At the HSE06 level, Pt_Pd (8-fold site) in MgY2Pd3Al4 (P-4m2, tetragonal) (on 1 of 12 sublattice sites) shows a ΔE_sub of -0.62 eV. At the HSE06 level, In_Sn (6-fold site) in CaSn2 (R-3m, rhombohedral) (on 1 of 16 sublattice sites) shows a ΔE_sub of -0.12 eV. At the optPBE-vdW level, Nb_Zn in zinc oxide (on 1 of 18 sublattice sites) shows a ΔE_sub of 0.76 eV. According to r2SCAN+SOC, Y_Ba (10-fold site) in Ba3AlO5 (I4/mcm, tetragonal) (on 1 of 24 sublattice sites) (remark: doubtful: it includes the strain energy of another functional's geometry) has a ΔE_sub of -2.74 eV.